First-principles data

With HSE06@PBE, we obtain for the (11-20) surface of NaLaOSe in R3m (6.0 Å film) a theoretical band gap of 2.6 eV.
Calculations on Mo1 O6 W1 in P4mm with PBE yield an a of 5.331 Å, a c-axis lattice parameter of 4.066 Å, a D_calc of 5.401 g/cc, a mean NN distance of 1.821 Å and a W–neighbour distance averaged over the 5 closest atoms of 1.883 Å.
Calculations on the (010) Al1 In1 N4 Sc2 surface in Cm (film 4.7 angstroms in thickness) with PBEsol yield a conduction band minimum below the vacuum level of 3.3 eV.
With r2SCAN+SOC, we obtain for the (110) C3 Hf2 Ti1 surface in I4/mmm (film 11.3 angstroms in thickness) a density of states N(E) averaged over approximately E_F ± 0.2 eV of 0.135 states/eV per atom.